Calculated properties

* otherwise H-passivated Si(110) surface, reaction SiH3Cl(g) → SiH2Cl* + H* (dissociative adsorption) at two top atoms that surface each other across a trough (bare Si and bare Si), 1.25 nm² slab cell: transition-state theory on HSE06-D3(BJ)//r2SCAN+rVV10 (remark: r2SCAN+rVV10 missed its lab check on barriers) lg(k/s⁻¹), adsorbed state → TS, at 800 °C 11.4, lg(k/s⁻¹), adsorbed state → TS, at 1000 °C 11.5
* H/Si(001)-(2×1), reaction SiHCl3(g) + H* → SiHCl2* + HCl(g) (exchange with a surface group; the two bonds swap partners) at a surface Ge atom next to Ge, 2.36 nm² slab cell: transition-state theory on r2SCAN+rVV10 (remark: not checked against measurements) lg(k/s⁻¹), adsorbed state → TS, at 800 °C 4.6
* α-cristobalite SiO2(101) with single silanols (one OH per surface Si) at 4.9 per nm², reaction O-SiH3* + NH3 → O-SiH2(NH2)* + H2 (co-reactant's ligand exchange; following O-H* + SiH3(NiPr2) → O-SiH3* + HNiPr2; the grafted Si is bonded to one O of the surface), 1.63 nm² slab cell: transition-state theory on HSE06-D3(BJ)//r2SCAN+rVV10 (remark: r2SCAN+rVV10 missed its lab check on barriers; a higher saddle may lie on the way) lg(k/s⁻¹), adsorbed state → TS, at 300 °C -0.2, lg(k/s⁻¹), adsorbed state → TS, at 400 °C 1.3
* bare Si(001)-2×1 surface with one Sn atom occupying the closest equivalent top-layer position that has no bond to the site, reaction AsH3(g) → AsH2* + H* (dissociative adsorption) at the two atoms of one dimer (bare Si and bare Si), 2.36 nm² slab cell: transition-state theory on rev-vdW-DF2//r2SCAN+rVV10 (remark: r2SCAN+rVV10 missed its lab check on barriers; the adsorbed state is at another site) lg(k/s⁻¹), adsorbed state → TS, at 400 °C 8.6, lg(k/s⁻¹), adsorbed state → TS, at 600 °C 9.5, lg(k/s⁻¹), adsorbed state → TS, at 800 °C 10.1, lg(k/s⁻¹), adsorbed state → TS, at 1000 °C 10.5
* Rh(111) with a terrace F density of 9.1 per nm², etch step *RhF2 + *F → RhF3(g) (the Rh is an adatom, and takes F from the terrace), lateral cell area of 0.99 nm²: transition-state theory on r2SCAN+rVV10 (remark: not checked against measurements; a higher saddle may lie on the way; r2SCAN+rVV10's magnetism here may be an artefact; the products lie above the transition state) log10(k [s⁻¹]) of the activated step at 25 °C 10.4, log10(k [s⁻¹]) of the activated step at 250 °C 11.3, log10(k [s⁻¹]) of the activated step at 600 °C 11.7
* Ge(110) surface with each topmost Ge atom bonded to one H atom, etch step (*Ge)(*GeH)2GeF + HF(g) + HF(g) → (*Ge)(*GeH)GeF2 + *GeH2 + HF(g) (HF breaking the Ge-Ge chain bond, with a second HF as the proton's relay), periodic slab with a lateral area of 1.36 nm²: transition-state theory on RPBE//r2SCAN+rVV10 (remark: r2SCAN+rVV10 missed its lab check on barriers) log₁₀[k(25 °C)/s⁻¹] for reaction from the adsorbed complex -25.8, log₁₀[k(250 °C)/s⁻¹] for reaction from the adsorbed complex -9.5, log₁₀[k(600 °C)/s⁻¹] for reaction from the adsorbed complex -0.8
* clean Si(001)-(2×1) surface, reaction PH3(g) → PH2* + H* (dissociative adsorption; PH2 goes to the Si atom and H to the C atom) at the two atoms of one dimer (bare Si and bare C), 2.36 nm² slab cell: transition-state theory on rev-vdW-DF2//r2SCAN+rVV10 (remark: r2SCAN+rVV10 missed its lab check on barriers; the adsorbed state is at another site) lg(k/s⁻¹), adsorbed state → TS, at 400 °C 5.9, lg(k/s⁻¹), adsorbed state → TS, at 600 °C 7.5, lg(k/s⁻¹), adsorbed state → TS, at 800 °C 8.5, lg(k/s⁻¹), adsorbed state → TS, at 1000 °C 9.1
* β-phase Si3N4(0001) with surface group densities of 6.0 nm⁻² (NH2) and 6.0 nm⁻² (NH), reaction N-H* + GaEt3 → N-GaEt2* + C2H6 (first ligand exchange), 1.50 nm² slab cell: transition-state theory on r2SCAN+rVV10 (remark: this method missed its lab check on barriers) lg(k/s⁻¹), adsorbed state → TS, at 100 °C -4.3, lg(k/s⁻¹), adsorbed state → TS, at 200 °C -0.8, lg(k/s⁻¹), adsorbed state → TS, at 300 °C 1.6, lg(k/s⁻¹), adsorbed state → TS, at 400 °C 3.2